{"formula": "LaPt₆Ge₃Si", "sg": "P6̄m2, #187", "case": "neutral vacant Pt site (4-fold site), 33-atom simulation cell", "xc": "DFT (r2SCAN)", "density of electronic states g(E) within roughly 0.4 eV on either side of the Fermi level [states/eV per atom]": 0.369}
{"formula": "BaCuCrAs₂(100) surface", "sg": "I4̄m2, #119", "case": "8.1 Å slab", "xc": "hybrid DFT (HSE06)", "remark": "doubtful: it includes the strain energy of another functional's geometry", "surface energy [J/m²]": 0.85}
{"formula": "Mg₄Ag₃Sn(112̄0) surface", "sg": "R3̄m, #166", "case": "11.8 Å slab", "xc": "HSEsol", "calculated E_gap [eV]": 0.00}
{"formula": "Pt₄S₃Se₅", "case": "Bi substituting for Pt (site 4 of 4) in a sheet, dopant: Bi, 8.33%", "xc": "DFT-PBEsol", "remark": "doubtful", "EA [eV]": 4.78}
{"formula": "CsScCdCl6", "sg": "P312", "case": "neutral Cd interstitial, 27-atom cell", "xc": "hybrid DFT (HSE06)", "maximum host-atom displacement [Å]": 0.278}
{"formula": "Ca₂SrFeO₆", "sg": "I4/m, #87", "xc": "DFT (r2SCAN)", "maximum local spin moment [μ_B]": 2.516}
{"formula": "Cs₂PdTeO₆(112̄0) surface", "sg": "P3̄m1, #164", "case": "6.4 Å slab", "xc": "HSE12s", "IP [eV]": 7.16}
{"formula": "1T-platinum(IV) selenide", "sg": "P3̄m1, #164", "xc": "r2SCAN+D3(BJ)", "cell parameter a [Å]": 3.726, "lattice parameter c [Å]": 5.274, "measured": "a = 3.724, c = 5.062 Å (trigonal, C6)"}
{"formula": "CaAu₂Si₂", "sg": "I4/mmm, #139", "case": "neutral vacant Ca site, 25-atom simulation cell", "xc": "hybrid DFT (HSE06)", "density of electronic states g(E) within roughly 0.4 eV on either side of the Fermi level [states/eV per atom]": 0.301}
{"formula": "LaY₂Ga₆", "sg": "R3̄m, #166", "xc": "DFT (r2SCAN)", "K_0 [GPa]": 79}
{"formula": "In7NAs6", "sg": "R3m", "case": "neutral In vacancy (site 2 of 7), 42-atom cell", "xc": "r2SCAN+D3(BJ)", "remark": "doubtful: the moment doesn't fit the electron count, so bands are partly filled on this k-mesh", "calculated energy gap between occupied and unoccupied states [eV]": 0.000}
{"formula": "ZnInNO", "sg": "Pmc2₁, #26", "xc": "GW (G0W0@r2SCAN)", "calculated direct band gap [eV]": 0.719}
{"formula": "YGaF₆", "sg": "Fm3̄m, #225", "xc": "DFT-PBEsol", "G_H [GPa]": 39.27, "VRH-averaged elastic modulus E [GPa]": 103.5, "elastic modulus C11 [GPa]": 238.0, "elastic modulus C12 [GPa]": 22.97, "elastic modulus C44 [GPa]": 16.85}
{"formula": "Fe₂Rh₆B", "sg": "Fm3̄m, #225", "case": "Ga substituting for B, site fraction 1/4", "xc": "DFT-PBEsol", "cell parameter a [Å]": 7.826, "mean dopant–neighbour distance over the 6 closest atoms [Å]": 2.226, "relative variation of the volume per atom [%]": 3.755}
{"formula": "Mg₈Ag₂In", "sg": "Imm2, #44", "xc": "v2-sregTM", "density of electronic states g(E) within roughly 0.4 eV on either side of the Fermi level [states/eV per atom]": 0.338}
{"formula": "Ag4InBi", "sg": "F-43m", "case": "Sn substituting for In, 1 in 4", "xc": "DFT-PBEsol", "remark": "doubtful", "substitutional energy [eV]": -0.18}
{"formula": "HfIrSn", "sg": "F4̄3m, #216", "xc": "r2SCAN+SOC", "remark": "doubtful: it includes the strain energy of another functional's geometry", "enthalpy of formation [eV per atom]": -0.79}
{"formula": "chalcopyrite zinc germanium dinitride", "case": "neutral O interstitial, 32-atom simulation cell", "xc": "hybrid DFT (HSE06)", "calculated width of the largest electronic gap close to E_F [eV]": 2.786, "calculated energy gap between occupied and unoccupied states [eV]": 2.786, "measured": "undoped ZnGeN2 (Pna21): band gap 3.3 eV (approximate value)"}
{"formula": "In2SiO5", "sg": "P-1", "case": "neutral Si vacancy (site 1 of 2), 32-atom cell, from the pure elements", "xc": "DFT-PBEsol", "defect formation energy [eV]": 15.24}
{"formula": "HfZr₄Se₁₀", "sg": "C2/m, #12", "case": "free-standing 2D crystal, 2 monolayers", "xc": "r2SCAN+D3(BJ)-ATM", "remark": "doubtful", "m_e* [m₀]": 0.42}
{"formula": "GaAl₄N₂As₃(112̄0) surface", "sg": "R3m, #160", "case": "3.7 Å slab", "xc": "hybrid DFT (HSE06)", "remark": "doubtful: the cells may differ in a second way, such as a distortion that only some of them made, so their differences needn't come from the stated change", "EA [eV]": 3.36}
{"formula": "CoNi₂Sn₄", "sg": "R3̄m, #166", "case": "Al substituting for Ni, dopant: Al, 12.5%", "xc": "mTASK", "density of electronic states g(E) within roughly 0.4 eV on either side of the Fermi level [states/eV per atom]": 0.461}
{"formula": "CePt(110) surface", "sg": "Cmcm, #63", "case": "3.6 Å slab", "xc": "DFT-PBEsol", "work function Φ [eV]": 2.36}
{"formula": "Mg2CdTe3", "sg": "Cc", "case": "(010) surface, 20.5 Å film", "xc": "DFT (LDA)", "remark": "doubtful: it includes the strain energy of another functional's geometry", "surface energy [J/m²]": 0.38}
{"formula": "K₂MgH₄(001) surface", "sg": "I4/mmm, #139", "case": "6.7 Å slab", "xc": "DFT-PBEsol", "EA [eV]": 0.68}
{"formula": "Ga2AlBAs4", "sg": "R3m", "case": "(11-20) surface, 5.8 Å film", "xc": "DFT-PBEsol", "EA [eV]": 4.56}
{"formula": "MnRh₅Cu₂", "sg": "I4/mmm, #139", "xc": "DFT-PBEsol", "remark": "doubtful: it relaxed to a cell whose proportions differ from the given one's by over 8%", "density of electronic states g(E) within roughly 0.4 eV on either side of the Fermi level [states/eV per atom]": 1.053, "spin polarization near the Fermi level [%]": 20.72, "maximum local spin moment [μ_B]": 2.378}
{"formula": "Mg2Ta2O7", "sg": "P-1", "xc": "TASK", "calculated E_gap [eV]": 5.18}
{"formula": "Sn₂Si₅CGe₆", "sg": "P1, #1", "case": "neutral Cu interstitial, 28-atom simulation cell", "xc": "DFT (LDA)", "remark": "doubtful: the moment doesn't fit the electron count, so bands are partly filled on this k-mesh", "total spin magnetic moment of the cell [μ_B]": 0.523, "maximum local spin moment [μ_B]": 0.066}
{"formula": "Mn₅Al₈", "sg": "R3m, #160", "case": "As substituting for Al (next to 9 Al and 3 Mn), site fraction 1/16", "xc": "DFT (r2SCAN)", "remark": "doubtful: it includes the strain energy of another functional's geometry", "substitutional energy [eV]": 0.97}
{"formula": "FeCo₇Ni₂", "sg": "P1̄, #2", "case": "Au substituting for Co (next to 9 Co, 1 Fe and 2 Ni), site fraction 1/21", "xc": "DFT-PBEsol", "density of electronic states g(E) within roughly 0.4 eV on either side of the Fermi level [states/eV per atom]": 1.081, "spin polarization near the Fermi level [%]": -57.29, "total spin magnetic moment of the cell [μ_B]": 43.81, "maximum local spin moment [μ_B]": 2.616}
{"formula": "Cd2Sn4SeS5", "sg": "Amm2", "xc": "r2SCAN+rVV10", "volume [Å3/atom]": 23.7}